Calculated properties

Ca2Ni3P4 (P-4m2) by LAK => DOS near EF (about ±0.2 eV) 0.449 states/eV per atom
Cu2HgSnTeSe3 (Cm) by optPBE-vdW => formation enthalpy -0.21 eV per atom
Nb2VRh (P4/mmm), +3% biaxial strain in the (001) plane by SG4 => atomic volume 15.9 Å³ per atom
Zn5CdS4Te2 (Cm) by AK13 => electron effective mass m* 0.25 m0